At the DFT-PBEsol level, ZnMgTe₂ (space group I4̄2d, No. 122) shows a formation enthalpy of -0.60 eV/atom.
According to DFT-r2SCAN, SnCu₂BeTe₄ (space group I4̄, No. 82) has a minimum optical phonon frequency ω_min at the Γ point (imaginary modes negative) of 59.73 cm^-1, an orientation-averaged phonon thermal conductivity at room temperature of 8.560 W m-1 K-1, a lattice thermal conductivity perpendicular to the c axis at room temperature of 8.852 W m-1 K-1, a lattice thermal conductivity κL along c at room temperature of 7.976 W m-1 K-1 and a mean κ_lat of the monoisotopic crystal at room temperature of 8.786 W m-1 K-1.
At the DFT-r2SCAN level, Fe₈Sb₃As (space group I4mm, No. 107) shows a net magnetization of 1.81 Bohr magnetons per atom.
At the WC level, Zr₂Ta (space group I4/mmm, No. 139) shows a theoretical band-gap energy of 0.00 eV.
According to r2SCAN+rVV10, Sn2Ge2Se2STe (space group Pm) has a mean interatomic distance between selenium and its 3 nearest neighbouring atoms of 2.649 Å and a mean interatomic distance between sulfur and its 3 nearest neighbouring atoms of 2.570 Å.
According to r2SCAN+D3(BJ), SnTiHf₂S₄Se₄ (space group C2/m, No. 12) has a cell volume per atom of 23.1 Å³/atom.
At the DFT-PBEsol level, Mo₄CoNb (space group Cmmm, No. 65) shows a bulk modulus K of 240 GPa.
At the DFT-PBEsol level, Cd3S2Te (space group Cmc21) (remark: doubtful) shows a ⟨ε∞⟩ of 7.199 and an orientationally averaged refractive index in the long-wavelength limit of 2.683.
According to TASK, Ca2WS5 (space group C2) has a hole effective mass (harmonic mean over directions) of 1.344 mₑ.
At the MACE-MPA-0 (machine-learned potential) level, PdV2O6 (space group P-1) (on the lattice of CuV2O6) shows a minimum optical phonon frequency ω_min at the Γ point (imaginary modes negative) of 96.50 cm^-1.
According to DFT-HSE06, AlAu₃Sc₄ (space group R3̄m, No. 166) (P = 3 GPa) has a minimum optical phonon frequency ω_min at the Γ point (imaginary modes negative) of 33.76 cm^-1.
At the GAM level, Ga₄SeSTe₄ (space group P1, No. 1) shows a formation enthalpy of -0.40 eV/atom.
According to HSE06+BSE, Ca2SrI6 (space group P-62m) has a RI at 589 nm (incl. excitons) of 2.446.
According to EAM (force field), Ag2Au (space group I4/mmm) (+3% biaxial strain in the (001) plane, other dimensions held) (remark: without LO-TO splitting) has a maximum zone-center phonon frequency (no LO-TO splitting) of 125 cm^-1.
According to DFT-r2SCAN, TiHfB₄ (space group P6/mmm, No. 191) (1:1 superlattice) (remark: doubtful: the average over energy may be far from the value at the Fermi level itself, and can even change the other way) has an average DOS within approximately ±0.4 eV of the Fermi level of 0.121 states/eV per atom.
According to DFT-PBEsol, In₂ScYN₄ (space group I4̄m2, No. 119) (remark: without LO-TO splitting) has a maximum zone-center phonon frequency (no LO-TO splitting) of 525 cm^-1.
At the MACE-MPA-0+D3(BJ) (machine-learned potential) level, GaIrHfMg (space group F4̄3m, No. 216) shows a cell volume per atom of 16.0 Å³/atom.
According to DFT-r2SCAN, HfAuAgLi₂S₄ (space group I222, No. 23) has a formation enthalpy of -1.07 eV/atom.
According to DFT-HSE06, CdSnSe₂ (space group P4̄m2, No. 115) has a cell volume per atom of 33.2 Å³/atom.
At the DFT (LDA) level, Ni₈CrV (space group P4/m, No. 83) shows a formation enthalpy of -0.12 eV/atom.
According to DFT-PBEsol, Ga₂SeTe₂ (space group Imm2, No. 44) (+3% (001) biaxial strain) (remark: without LO-TO splitting) has a maximum zone-center phonon frequency (no LO-TO splitting) of 253 cm^-1.
At the EAM (force field) level, Al₃W (space group Pm3̄m, No. 221) (remark: without LO-TO splitting) shows a maximum zone-center phonon frequency (no LO-TO splitting) of 283 cm^-1.
At the mBEEF level, MnP-type nickel germanide (under biaxial strain of +1.6% in the (010) plane, other dimensions fixed) shows an average DOS within approximately ±0.2 eV of the Fermi level of 0.323 states/eV per atom.
At the DFT-PBEsol level, CaHN (space group I4mm, No. 107) shows a cell volume per atom of 11.5 Å³/atom.